DFT results

[LDA] Ge₅C in P3̄m1, In_Ge (site 4 of 5), 1 in 40: calculated gap between filled and empty levels = 0.000 eV
[LDA] ordered Pb₄SnS₂.₅Se₂.₅ in P1̄, In_Sn, 1 in 4: calculated gap between filled and empty levels = 0.000 eV
[PBEsol+D3] tetradymite-type Sb₂SeTe₂: calculated gap between filled and empty levels = 0.029 eV
[PBEsol] Mg₄Zn₃O₇ in I4/mmm, Ag_Zn (site 2 of 2), 16.7% Ag: calculated gap between filled and empty levels = 0.000 eV
[HSE06] rhombohedral LAO in R3̄c, Ru_Al, 7.14% Ru: calculated gap between filled and empty levels = 2.152 eV, net spin moment of the cell = 1 μB, largest spin moment on one atom = 0.811 μB
[HSE06] 8H-silicon carbide in P6₃mc, Cl_C (site 3 of 4), 12.5% Cl: calculated gap between filled and empty levels = 0.000 eV
[HSEsol] ordered In₀.₅Ga₀.₅MnO₃ in R3: calculated gap between filled and empty levels = 1.389 eV, largest spin moment on one atom = 4.242 μB
[HSE06] beta-zinc pyrovanadate, Co_V, 16.7% Co: calculated gap between filled and empty levels = 1.153 eV, net spin moment of the cell = 4 μB, largest spin moment on one atom = 2.728 μB
[r2SCAN] ordered AlAs₀.₆Sb₀.₄ in R3m, neutral Al_Sb (site 2 of 2), 40-atom cell: calculated gap between filled and empty levels = 0.000 eV
[LDA] cubic magnesium silicide, Pt_Mg, 1 in 16: calculated gap between filled and empty levels = 0.000 eV
[PBEsol] Sn₂Ge₇Si₃ in Cm, Al_Si (next to 2 Ge and 2 Si), 11.1% Al: calculated gap between filled and empty levels = 0.000 eV
[HSE06] AgSeF₅ in Cc, neutral Se_Ag, 28-atom cell: calculated gap between filled and empty levels = 2.804 eV, net spin moment of the cell = 3 μB, largest spin moment on one atom = 2.006 μB
[PBEsol] In₃Al₃P₂Sb₄ in P1, neutral V_P (next to 2 Al and 2 In), 24-atom cell: calculated gap between filled and empty levels = 0.000 eV
[optB86b-vdW] YSc₂N₃ in Pmmn, C_N (next to 4 Sc and 2 Y), 8.33% C: calculated gap between filled and empty levels = 0.000 eV
[LDA] Sn3Ge3Se5Te in Cm, Sb substituting for Ge (next to 5 Se and 1 Te), 16.7% Sb: calculated gap between filled and empty levels = 0.000 eV
[PBE0] ordered PbZr₀.₅Ti₀.₅O₃ in P4mm, neutral V_O (next to 2 Ti), 30-atom cell: calculated gap between filled and empty levels = 1.904 eV